Simulation summary

Compound & Space group & Case & Theory & Calculated energy band gap [eV] \\
\hline
tetragonal LaOCl & P4/nmm & on the r2SCAN structure & HSE & 5.69 \\